Al3NiRu2 [No. 164], +4.5% biaxial strain parallel to (0001); SevenNet-0 (machine-learned potential); energy relative to the unstrained structure: 45.88 meV/atom; ⟨σ∥⟩ (tension positive): 12.45 GPa
ordered Cd0.25Mg0.75O [No. 115]; PET-OMat-S (machine-learned potential); mean atomic volume: 13.3 Å³ per atom